{"formula": "gallium zinc oxide (amorphous, 1 Ga per 5 Zn)", "case": "O atom (bonded to 5 Zn; 2.91 Å from the defect) at interstitial H (charge +1; as a hydroxyl; nearest metals Zn at 2.4 Å, Zn at 2.5 Å, Zn at 2.5 Å, Zn at 2.6 Å and Zn at 2.8 Å)", "xc": "HSE06 on r²SCAN geometries", "remark": "such values missed their lab check; a learned potential made the glass; includes a lasting rearrangement of the glass", "¹⁷O C_Q [MHz]": 2.90}
{"formula": "intermediate in the gas-phase ligand metathesis WO(CH3)Cl3 + Al(CH3)3 → WO(CH3)2Cl2 + Al(CH3)2Cl", "case": "2S+1 = 1, both reactant-side and product-side bonds present", "xc": "ωB97M-V//ωB97X-D3(BJ)", "remark": "not checked against measurements", "ΔH_298 with respect to the isolated reactants [kJ/mol]": -28.6}
{"formula": "CHNH* → HCN* + H* on Al/Cu-terminated θ-CuAl2(101)", "xc": "rev-vdW-DF2", "remark": "not checked against measurements", "reaction energy with each species adsorbed separately [eV]": 0.07}
{"formula": "amorphous Nb2O5", "case": "reaction Nb-O + NH3 → Nb-NH2 + H-O of one molecule with one Nb-O bond, at one 2.05 Å bond picked as typical, with the attacked Nb bonded to 7 O, and the leaving O to 2 Nb at an angle of 110° to the bond", "xc": "rev-vdW-DF2 on r²SCAN+rVV10 geometries", "remark": "barely checked against measurements; a learned potential made the glass; other bonds change too; probably about 0.2 eV too low, to judge by coupled cluster on molecules; the search is unsure in glasses with a metal; includes the molecule's move from another atom, where it may react more easily; the attacked bond doesn't fully break", "reaction barrier measured from the molecule's most stable state beside the bond [eV]": 2.04}
{"formula": "gaseous LaH(OEt)2⁻", "case": "doublet, anion of: diethoxohydridolanthanum", "xc": "ωB97X-D3(BJ)", "ZPE [eV]": 3.869}
{"formula": "the reaction Hf(CH3O)(MeCp)* → Hf(MeCp)* + CH3O* on Hf/N-terminated HfN(100)", "xc": "harmonic transition-state theory on rev-vdW-DF2", "remark": "this method missed its lab check on barriers", "log10 of the rate constant of the forward reaction in s⁻¹ at 200 °C": -5.4, "log10 of the rate constant of the forward reaction in s⁻¹ at 300 °C": -2.3, "log10 of the rate constant of the forward reaction in s⁻¹ at 400 °C": 0.0, "log10 of the reverse reaction rate per site in s⁻¹ at unit coverages and 300 °C": 6.0}
{"formula": "bond cleavage in HCOOH* to yield HCOO* and H* on Rh(111) with an acetylacetonate adlayer of 1.3 ligands nm⁻²", "case": "1.57 nm² cell, acac: acetylacetonate", "xc": "r²SCAN+rVV10//rev-vdW-DF2", "remark": "the same calculation in rev-vdW-DF2 missed its lab check on clean surfaces' barriers; any barrier to entering the layer is left out; the slab's lower magnetic state isn't used", "apparent activation energy relative to the gas-phase reactant [eV]": -0.60}
{"formula": "amorphous In-Ga-Zn-O (In:Ga:Zn = 1:4:1)", "case": "Ga atom (bonded to 4 O; to 5 O without the defect; 2.79 Å from the defect) at interstitial H (charge -1; as a hydroxyl; nearest metals Ga at 2.2 Å, Ga at 2.7 Å, Ga at 2.7 Å, Ga at 2.8 Å and In at 3.0 Å)", "xc": "HSE06 on r²SCAN geometries", "remark": "such values missed their lab check; a learned potential made the glass; metals trap two of the electrons, and in HSE06 such forms are almost never as stable as charge +1; includes a lasting rearrangement of the glass", "C_Q (e²qQ/h) of ⁷¹Ga [MHz]": 28.8}
{"formula": "HfZrO4", "sg": "Pc", "case": "H_i-Y_Hf pair, polar orthorhombic phase, Hf and Zr in alternate (001) planes, charge -1, spin 1/2, about C1 symmetry, nucleus: Zr with 7 O at 2.10 to 2.30 Å and 1 H at 2.57 Å, with the most spin", "xc": "DD-PBE0 on HSE06 geometries", "remark": "hardly checked against measurements for such a metal; this charge is never the stable one; much of the isotropic part may be the PAW potential's error; the isotropic part is numerically unsure by about 3 MHz; the orbital term is left out, and may be large; the isotropic part lacks core polarization", "a_iso(⁹¹Zr) [MHz]": 32.4}
{"formula": "breaking of the silicon-silicon bond in Si(SiH3)2(OH)-SiH3 (a molecular model of silicon) by NH3 under aqueous conditions", "case": "etchant conc. 1 M, 3 added explicit waters, 2nd alternate to the lowest path located, associative type", "xc": "LC-ωPBE-D3(BJ)/SMD//B3LYP-D4", "remark": "this method missed its lab check; rough, as a constrained structure stands in for a saddle", "ΔG‡(25 °C, largest rise from reactants or any earlier minimum) [kJ/mol]": 133.0}
{"formula": "B1-phase GaN with Li occupying 2.08% and Ti occupying 4.17% of cation sites", "case": "relaxed lattice parameters and positions (zero stress), one Ga45Ti2LiN48 SQS, no configurational averaging", "xc": "DFT-PBEsol", "remark": "not checked against measurements", "unit-cell dimension a [Å]": 4.223}
{"formula": "monoclinic HfO2", "sg": "P21/c", "case": "S on O's site next to W on Hf's site, in its lowest form at each charge", "xc": "DFT-HSE06", "remark": "the supercell may bias an open shell's anisotropy; not checked against measurements", "minimum principal component of the elastic dipole tensor for q = 0 (positive = expansive) [eV]": -6.5, "P_2 (q = 0), elastic dipole tensor eigenvalue with P_1 ≤ P_2 ≤ P_3 (positive for expansion) [eV]": 3.4, "largest principal value of the elastic dipole tensor in charge state 0 (positive for lattice expansion) [eV]": 18.4}
{"formula": "a single Au adatom at a B step (with a triangular microfacet) of Os(0001)", "xc": "transition-state theory on RPBE with r²SCAN+rVV10's prefactor", "remark": "the same calculation in r2SCAN+rVV10 missed its lab check on barriers", "k_terrace per path for hopping (T = 25 °C) [s⁻¹]": 1.2e+10, "k_terrace per path for hopping (T = 100 °C) [s⁻¹]": 3e+10}
{"formula": "AlCl3 adsorbed on the Al-terminated RuAl(100) surface precovered with 14.9 Al atoms/nm²", "case": "simulation cell of 1.07 nm² in the surface plane", "xc": "rev-vdW-DF2", "remark": "this method missed its lab check on clean surfaces; the layer is metastable", "ΔE_ads (negative for stable adsorption) [eV]": -1.53, "change in adsorption energy relative to the clean surface (positive = weaker binding) [eV]": 1.01}
{"formula": "Ag3Sn", "sg": "Pmmn", "case": "D0ₐ-type (b < c < a), uniaxial tensile stress along [001]", "xc": "DFT-r2SCAN", "remark": "past the first instability in r2SCAN", "minimum phonon frequency over q-points commensurate with a small supercell at a tensile strain of 17.5% (excluding acoustic modes at Γ, imaginary given as negative) [THz]": 0.53}
{"formula": "indium zinc oxide (amorphous, 2 In per 1 Zn)", "case": "O atom (bonded to 3 In; 3.81 Å from the defect) at an O vacancy (charge +2; the missing O was bonded to 2 In and 1 Zn; nearest metals In at 2.1 Å, Zn at 2.4 Å, In at 3.0 Å, Zn at 3.0 Å and In at 3.2 Å)", "xc": "DFT-r2SCAN", "remark": "not checked against measurements; a learned potential made the glass; includes a lasting rearrangement of the glass; without the cell's charged background, about 0.2 eV higher per unit of positive charge; with the core hole its sign may differ", "initial-state O 1s core-level shift (CLS) from the mean O binding energy in the defect-free film [eV]": 0.17, "O 1s binding energy shift in the initial-state approximation, relative to the same atom without the defect [eV]": 0.32}
{"formula": "gas-phase reaction BHBr2 + BH3 ⟶ 2 BH2Br", "xc": "PBE0-D3(BJ)//ωB97X-D3(BJ)", "remark": "not checked against measurements", "ΔH_r(T = 298 K) [kJ/mol]": -12.6}
{"formula": "reaction H2O* + O* → 2 OH* on Si-terminated Mo3Si(110) precovered with 11.8 O per nm²", "case": "simulation cell of 1.35 nm² in the surface plane", "xc": "optB88-vdW//rev-vdW-DF2", "remark": "not checked against measurements; the surface itself rearranges; an adsorbed state may be short-lived; the layer has a lower arrangement that the search missed", "reaction energy with each species adsorbed separately [eV]": -1.30}
{"formula": "reaction of Al(CH3CH(CH2)CH3)2* with Ti(CH3)Cl3* to form Al(CH3CH(CH2)CH3)2Cl* and Ti(CH3)Cl2* on Al-terminated Al3Ti(110)", "xc": "rev-vdW-DF2", "remark": "this method puts whole depositions too far uphill", "reaction energy with each species adsorbed separately [eV]": 0.30}
{"formula": "p(2×2)-O on Ir(111) at a quarter monolayer in fcc hollows", "case": "band of the symmetric C-H stretch of CH2 bonded to C and Ir (one mode per cell) at the reacting site after the step Pt(MeCp)Me3 → C9H15Pt* + H* (Pt(MeCp)Me3 dissociates at a C-H bond of the ring's methyl), lateral cell size 1.0 nm²", "xc": "r²SCAN+rVV10", "remark": "such values missed their lab check in r2SCAN+rVV10; the product may have lower forms", "harmonic wavenumber [1/cm]": 3041, "0→1 transition wavenumber (Morse oscillator estimate) [1/cm]": 2908, "vibrational wavenumber in the harmonic approximation with hydrogen exchanged for deuterium [1/cm]": 2208}
{"formula": "the reaction Ru(acac)3* + H* → Ru(acac)2* + Hacac* on Ru(10-11)", "case": "Hacac: acetylacetone (enol), acac: acetylacetonate", "xc": "harmonic transition-state theory on optB88-vdW//rev-vdW-DF2", "remark": "the same calculation in rev-vdW-DF2 missed its lab check on barriers; close to its periodic image, so may depend on the cell's size; the saddle is only one stage's, and another may be higher; the barrier may be far too high, as the path may not begin at the reactant's lowest pose; DFT didn't follow the whole path", "log10 k_fwd (s⁻¹ per site, unit coverages) at 200 °C": -2.3, "log10 k_fwd (s⁻¹ per site, unit coverages) at 300 °C": 0.4, "log10 k_fwd (s⁻¹ per site, unit coverages) at 400 °C": 2.4, "log10 of the reverse reaction rate per site in s⁻¹ at unit coverages and 300 °C": 2.6}
{"formula": "Si2N2O", "case": "O primary knock-on atom (PKA), sinoite-type, c < b < a setting, 2-coordinated by Si, 200-atom cell, T = 0 K, PKA direction ~3° from [010], 74° from the closest bond direction, passing 1.6 Å from the Si atom 0.4 Å ahead, one run, E_PKA = 18.8 eV", "xc": "PBEsol on r²SCAN geometries", "remark": "not checked against measurements", "stored energy of the relaxed damage [eV]": 7.78}
{"formula": "β-Si3N4(0001) with NH2 at 6.0 × 10¹⁴ cm⁻² and NH at 6.0 × 10¹⁴ cm⁻²", "case": "reaction N-H* + BF3 → N-BF2* + HF (first ligand exchange), periodic cell with a 1.50 nm² cross section", "xc": "r²SCAN+rVV10", "TS bond length of the new B-N bond [Å]": 1.42, "saddle-point distance R(N···H) of the bond broken in the reaction [Å]": 2.32, "saddle-point distance R(B···F) of the bond broken in the reaction [Å]": 1.92, "TS imaginary frequency (lower bound) [1/cm]": 244}
{"formula": "near-interface Ge dangling bond with two Si and one Ge back-bonds at SiO2 on strain-relaxed Si0.5Ge0.5(001)", "case": "0.5 Å into the Si0.5Ge0.5 from interface 2, total charge 0, reaction: Ge• + H2O → Ge-OH + H", "xc": "DFT-r2SCAN", "remark": "one path at one site in one model; the released atom ends up bonded, not free; not checked against measurements", "forward barrier height [eV]": 1.18, "reverse activation energy [eV]": 0.86, "reaction energy (negative = exothermic) [eV]": 0.32}
{"formula": "pristine Ta(110)", "case": "band of the C-C stretch of CH bonded to two C and Ru (the lower in wavenumber of 2 such; one mode per cell) at the reacting site after the step RuCp2 → Ru(C5H5)* + C5H5*, lateral cell size 1.2 nm²", "xc": "DFT-PBEsol", "remark": "the product may have lower forms", "average bond length for the stretching mode [Å]": 1.427}
{"formula": "first transition state in the aqueous cleavage of the Ge-O bond of Ge(OH)3-OSiH3 (a cluster model of SiGe's oxide) by H3PO4", "case": "1 further explicit water, etchant at 1 mol/L, associative path; at this point: Ge-O forms", "xc": "B3LYP-D4/C-PCM", "Ge–O distance to the leaving group [Å]": 1.784, "unsigned wavenumber of the imaginary mode [1/cm]": 70, "Ge-O distance (forming bond) [Å]": 2.519, "∠(incoming group···central atom–leaving group) [°]": 177}
{"formula": "a shorted capacitor of polar (Pca21) ZrO2 (111) between Re(0001) electrodes", "case": "6 cation planes thick, hcp Re strained to fit the film, abrupt single-domain model, polarization counted from cubic fluorite", "xc": "r²SCAN+rVV10", "remark": "the same calculation in HSE06 missed its lab check", "φ_Bn at the interface where P points from the electrode into the film [eV]": 1.39, "electron Schottky barrier height with polarization pointing toward the interface [eV]": 1.18, "E_F − E_V at the interface that the polarisation points away from [eV]": 2.99, "φ_Bp at the interface where P points from the film into the electrode [eV]": 3.21}
{"formula": "α-cristobalite SiO2(101) surface with 4.9 single silanol groups per nm²", "case": "Mn atom (in CHMnO2; bonded to O, and to 3 O of the surface) of the adsorbed product of the step O-Mn(EtCp)* + HCOOH → O-Mn(O2CH)* + EtCpH (earlier: Mn(EtCp)2 binds at O-H and loses EtCp as EtCpH), surface coverage 0.61 nm⁻²", "xc": "HSE06 ΔSCF on r²SCAN+rVV10 geometries", "remark": "its lab check passed, but had no case like this; its calibration, in a metal, may not carry over; the product may have lower forms; less sure, as electrons probably drifted into a level that the hole pulls down; about the mean of a spin-split line; less sure for a transition metal in a compound", "Mn 2p3/2 core ionization energy (relative to the vacuum level of the surface with no adsorbate, calibrated using one experimental peak) [eV]": 647.82}
{"formula": "a shorted capacitor of polar (Pca21) ZrO2 (001) between Mo(110) electrodes", "case": "8 cation planes thick, bcc Mo strained to fit the film, abrupt single-domain model, polarization counted from cubic fluorite, with 1 O added for each outermost cation at its top interface, at the top electrode", "xc": "r²SCAN+rVV10", "remark": "this method missed its lab check; includes any change in the interface's bonding", "ΔΦ_B for electrons (P away from electrode − P toward electrode) [eV]": 0.28, "effective electrode screening length (λ_eff) [Å]": 0.024}
{"formula": "wurtzite GaN", "sg": "P63mc", "case": "Pd on Ga's site, neutral, 3 unpaired electrons, 1e20 defects/cm³, averaged over directions", "xc": "r²SCAN + T-matrix and Boltzmann transport", "remark": "this method missed its lab check; leaves out scattering by the defect's spin or reorientation", "κ_L at 200 K [W/(m·K)]": 180, "κ_L at 400 K [W/(m·K)]": 96.0, "κ_L at 600 K [W/(m·K)]": 68.5}
{"formula": "gaseous Re(OH)2", "case": "name: dihydroxorhenium", "xc": "G0W0@ωB97X-D3(BJ)//ωB97X-D3(BJ)", "remark": "not checked against measurements; a ground state's spin is unsure", "binding energy of occupied level 7, counted from the highest, with levels of like energy grouped [eV]": 13.3, "binding energy of occupied level 8, counted from the highest, with levels of like energy grouped [eV]": 13.5, "binding energy of occupied level 9, counted from the highest, with levels of like energy grouped [eV]": 14.3, "binding energy of occupied level 10, counted from the highest, with levels of like energy grouped [eV]": 16.6, "binding energy of occupied level 11, counted from the highest, with levels of like energy grouped [eV]": 18.3, "binding energy of occupied level 12, counted from the highest, with levels of like energy grouped [eV]": 30.7}
{"formula": "V_O + H near the interface of m-HfO2(001) on amorphous SiO2", "case": "defect depth 0.2 Å from interface 1, host m-HfO2", "xc": "TASK", "remark": "one site in one model; the passivant doesn't stay bonded at the defect; the defect moves or rebonds away from this site; includes a wider rearrangement of the stack; its depth differs with its charge; the same calculation in HSE06 missed its lab check", "ε(+3/+1) − E_VBM (monoclinic HfO2) [eV]": 3.25}